Computed values

According to RPBE//r2SCAN+rVV10, the reaction O-SiHCl2* + NH3 → O-SiHCl(NH2)* + HCl (co-reactant's ligand exchange; following O-H* + SiHCl3 → O-SiHCl2* + HCl; the grafted Si is bonded to one O of the surface) on hydroxylated α-cristobalite SiO₂(101) with 4.9 single silanols per nm² (1.63 nm² slab cell) (remark: r2SCAN+rVV10 missed its lab check on barriers) has an activation energy with respect to the adsorbed reactant of 0.35 eV, a transition-state energy relative to the separated reactants of 0.24 eV, a reverse barrier (from the adsorbed state) of 0.11 eV and a ΔE‡_overall, largest rise from any state to a subsequent one, desorption step included of 0.67 eV.
At the rev-vdW-DF2 on r2SCAN+rVV10 geometries level, the reaction Si-O + HBr → Si-Br + H-O of one molecule with one Si-O bond in low-k organosilicate glass (SiCOH) with a 2:3 CH3:Si ratio (Si₂₇C₁₈O₄₅H₅₄ supercell) (at the bond site of the lowest-energy saddle point identified) (remark: barely checked against measurements; the glass is a bond-switching model; probably about 0.2 eV too low, to judge by coupled cluster on molecules) shows a barrier height from the molecule's lowest-energy configuration adjacent to the bond of 0.78 eV.
At the RPBE//r2SCAN+rVV10 level, the etch step (*Si)SiH2Cl + HF(g) + H2O(g) → *SiH + H2O(g) + SiH2ClF(g) (HF breaking the last Si-Si back bond, with H2O as the proton's relay) on Si(111), with one H on each top Si atom (1.15 nm² cell) (remark: r2SCAN+rVV10 missed its lab check on barriers) shows a reaction barrier measured from the adsorbed initial state of 1.24 eV, a transition-state energy relative to the separated reactants of 0.91 eV, a backward barrier from the surface-bound products of 1.99 eV and a ΔE_overall (maximum of later-state minus earlier-state energy, incl. desorption) of 1.32 eV.
According to rev-vdW-DF2//r2SCAN+rVV10, the reaction C4H12NOSi* + H2O → C4H13NOSi + OH* at a full inhibitor layer of bis(dimethylamino)dimethylsilane (bound by SiMe2(NMe2)2 + H* → SiC4H12N* + C2H7N; 2.0 per nm²) on amorphous TiO₂ with 4.1 OH/nm² (lateral cell area: 1.46 nm²) (remark: r2SCAN+rVV10 missed its lab check on layers' densities and losses; a higher saddle may lie on the way; one patch of a glass that a learned potential made) has an energy barrier with respect to the adsorbed state of 1.09 eV and a transition-state energy relative to the separated reactants of 0.47 eV.
At the rev-vdW-DF2//r2SCAN+rVV10 level, the reaction O-InMe2* + H2O → O-InMe(OH)* + CH4 (co-reactant's ligand exchange; following O-H* + InMe3 → O-InMe2* + CH4; the grafted In is bonded to one O and one OH of the surface) on hexagonal wurtzite ZnO(0001) surface hydroxylated with 5.6 bridge-bonded OH per nm² (1.08 nm² slab cell) (remark: r2SCAN+rVV10 missed its lab check on barriers; the polar slab has an unscreened field) shows an activation energy with respect to the adsorbed reactant of 1.01 eV, a transition-state energy relative to the separated reactants of -0.05 eV and a backward barrier from the adsorbed products of 1.35 eV.
At the rev-vdW-DF2//r2SCAN+rVV10 level, the etch step (*Si)SiCl3 → *SiCl + SiCl2(g) (SiCl2 leaving; once the site has reacted with 2 Cl2) on Si0.5Ge0.5(100)-(2×1), with one Cl on each dimer atom (1.22 nm² cell) (remark: r2SCAN+rVV10 missed its lab check on barriers; includes the strain of a crowded layer; one random arrangement of the alloy) shows a forward activation energy of 0.66 eV and a backward barrier from the adsorbed product state of 0.23 eV.
At the RPBE//r2SCAN+rVV10 level, the reaction BH3(g) → BH2* + H* (dissociative adsorption) at the two atoms of one dimer (bare Si and bare Si) on clean Si(001)-(2×1) with one C substituted at the closest like top-layer site that is not bonded to the reaction site (2.36 nm² slab cell) (remark: r2SCAN+rVV10 missed its lab check on barriers) shows an activation energy with respect to the adsorbed reactant of 0.06 eV, a transition-state energy relative to the separated reactants of -1.61 eV and a reverse barrier of 0.05 eV.
At the RPBE//r2SCAN+rVV10 level, the reaction SiH2I2(g) → SiH2I* + I* (dissociative adsorption) at the two atoms of one dimer (bare Ge and bare Ge) on otherwise H-saturated Ge(001)(2×1) (2.56 nm² slab cell) (remark: r2SCAN+rVV10 missed its lab check on barriers) shows an activation energy with respect to the adsorbed reactant of -0.06 eV, a transition-state energy relative to the separated reactants of 0.15 eV, a reverse barrier of 1.26 eV and an overall activation energy, largest rise from any state to a later one of 0.20 eV.
According to HSE06-D3(BJ)//r2SCAN+rVV10, the reaction O-H* + MoOF4 → O-MoOF3* + HF on amorphous HfO2 with 6.7 OH per nm² (1.19 nm² cell) (remark: r2SCAN+rVV10 missed its lab check on barriers; includes a rearrangement of the surface; one patch of a glass that a learned potential made; the adsorbed molecule has a nearly broken bond; the products lie above the transition state; the saddle covers only part of the step) has an energy barrier with respect to the adsorbed state of 0.79 eV.
At the optB88-vdW//r2SCAN+rVV10 level, the reaction WF6 → WF5* + F* at a full inhibitor layer of butanethiol (bound by BuSH → C4H9S* + ½ H2; 5.6 per nm²) on clean (100)-oriented TiN surface (lateral cell area: 1.78 nm²) (remark: not checked against measurements; an unconfirmed saddle; its electronic state is in doubt; other bonds change too; the inhibitors move aside, over an unknown barrier; the reference layer relaxed to a lower form) shows an energy barrier with respect to the adsorbed state of 1.97 eV.
According to r2SCAN+rVV10, the reaction ZnEt2 → ZnEt* + Et* (dissociative adsorption) on Ru(0001), with a quarter layer of O in hcp hollows (2×2) (1.01 nm² cell) (remark: this method missed its lab check on barriers; no saddle was found; the barrier from the intact adsorbed state is unknown) has an activation barrier relative to the start of the reaction pathway of 0.00 eV.
According to r2SCAN+rVV10, the reaction MoO2Cl2 → MoOCl2* + O* at a full inhibitor layer of aniline (bound by aniline → C6H6N* + ½ H2; 2.6 per nm²) on bare Mo(110) surface (lateral cell area: 1.54 nm²) (remark: not checked against measurements; the adsorbed precursor is ionized, so this holds only at about one per cell; the inhibitors move aside, over an unknown barrier) has an energy barrier with respect to the adsorbed state of 0.13 eV.
At the RPBE//r2SCAN+rVV10 level, the ligand transfer F* + Al(CH3)3 → CH3* + AlF(CH3)2, which hands CH3 to a top Ga atom (originally bonded to 3 F and 2 O; already with 2 CH3 in place of as many F; already 2.8 Å from its original site) on (010) surface of fluorinated β-Ga₂O₃, 11.6 F atoms/nm² (lateral cell area of 1.37 nm²) (remark: r2SCAN+rVV10 missed its lab check on barriers; a barrierless path may exist; a higher saddle may lie on the way; a lower path may exist; a surface atom is also pulled from its site; the surface is metastable, as it has a lower form) shows a reaction barrier with respect to the adsorbed reactant of 1.24 eV, a transition-state energy relative to the separated reactants of 1.16 eV and a backward barrier from the adsorbed product state of 0.89 eV.
At the ωB97M-V//r2SCAN+rVV10 level, the reaction O-H* + SnCl4 → O-SnCl3* + HCl on amorphous Al2O3 with 7.2 OH per nm² (1.11 nm² cell) (remark: r2SCAN+rVV10 missed its lab check on barriers; one patch of a glass that a learned potential made; other bonds change too; the products lie above the transition state; the slab has a lower form) shows an energy barrier with respect to the adsorbed state of 0.68 eV and a transition-state energy relative to the separated reactants of -0.96 eV.
At the RPBE//r2SCAN+rVV10 level, the reaction SiH4(g) + H* → SiH3* + H2(g) (exchange with a surface group; the molecule's Si atom gives one of its own H atoms to the leaving group, and takes the surface's) at a surface Si atom on H-terminated Si(001)-(2×1) with a subsurface P neighbour (one atom, just below the reaction site) (2.36 nm² slab cell) (remark: not checked against measurements) shows an activation energy with respect to the adsorbed reactant of 2.18 eV, a transition-state energy relative to the separated reactants of 2.35 eV, a backward barrier from the adsorbed products of 2.28 eV and a ΔE‡_overall, largest rise from any state to a subsequent one, desorption step included of 2.35 eV.
At the rev-vdW-DF2//r2SCAN+rVV10 level, the reaction N-H* + Ru(C6H6)(chd) → N-Ru(chd)(C6H6·H)* (Ru(C6H6)(chd) = (benzene)(1,3-cyclohexadiene)ruthenium) on amorphous Si₃N₄ surface with 4.3 NH₂ nm⁻² and 4.3 NH nm⁻² (lateral cell area: 1.16 nm²) (remark: r2SCAN+rVV10 missed its lab check on barriers; a lower path may exist; its edge-sharing tetrahedra may be unusually reactive; one patch of a glass that a learned potential made; the slab has a lower form) shows an energy barrier with respect to the adsorbed state of 1.86 eV and a transition-state energy relative to the separated reactants of 1.07 eV.
At the rev-vdW-DF2//r2SCAN+rVV10 level, the reaction O-InMe2* + H2O → O-InMe(OH)* + CH4 (co-reactant's ligand exchange; following O-H* + InMe3 → O-InMe2* + CH4; the grafted In is bonded to one O and one OH of the surface) on hydroxylated bixbyite In₂O₃(111) with 3.4×10¹⁴ cm⁻² bridging OH groups (1.78 nm² slab cell) (remark: r2SCAN+rVV10 missed its lab check on barriers; a higher saddle may lie on the way; the barrier may be largely the molecule's release from another site) shows an activation energy with respect to the adsorbed reactant of 1.43 eV, a transition-state energy relative to the separated reactants of 0.48 eV and a backward barrier from the adsorbed products of 1.56 eV.
At the rev-vdW-DF2//r2SCAN+rVV10 level, the reaction AlMe3 → AlMe2* + Me* (dissociative adsorption) on bare Cu(111) surface (0.88 nm² slab cell) (remark: r2SCAN+rVV10 missed its lab check on barriers) shows an activation energy with respect to the adsorbed reactant of 0.17 eV, a transition-state energy relative to the separated reactants of -0.57 eV, a reverse barrier of 0.14 eV and an overall activation energy, largest rise from any state to a later one of 0.17 eV.
According to rev-vdW-DF2//r2SCAN+rVV10, the reaction Mo(C6H6)2 → C12H11Mo* + H* (by C-H scission) at a full inhibitor layer of bis(dimethylamino)dimethylsilane (bound by SiMe2(NMe2)2 → SiC4H12N* + C2H6N*; 1.3 per nm²), less one molecule per cell, on bare W(110) (1.48 nm² cell) (remark: not checked against measurements) has an energy barrier with respect to the adsorbed state of 0.33 eV.
According to ωB97M-V//r2SCAN+rVV10, the reaction O-[C3H9Si]* + Ru(EtCp)2 → O-Ru(EtCp)* + [C3H9Si]EtCp (Ru(EtCp)2 = bis(ethylcyclopentadienyl)ruthenium) at a full inhibitor layer of (dimethylamino)trimethylsilane (bound by SiMe3(NMe2) + H* → SiC3H9* + C2H7N; 3.9 per nm²) on amorphous Ta₂O₅ with 4.7 OH/nm² (lateral cell area: 1.27 nm²) (remark: not checked against measurements; crowded by its periodic images; from a constrained structure, not a true saddle; one patch of a glass that a learned potential made; the slab has a lower form) has an energy barrier with respect to the adsorbed state of 6.64 eV.
At the HSE06-D3(BJ)//r2SCAN+rVV10 level, the reaction O-H* + Ru(chd)(CO)3 → O-Ru(CO)3(chd·H)* (Ru(chd)(CO)3 = tricarbonyl(1,3-cyclohexadiene)ruthenium) on amorphous MoO₃ with an OH density of 4.1 nm⁻², as a model of native Mo oxide (lateral cell area: 1.46 nm²) (remark: r2SCAN+rVV10 missed its lab check on barriers; an electron probably moves on adsorption; one patch of a glass that a learned potential made) shows an energy barrier with respect to the adsorbed state of 0.74 eV.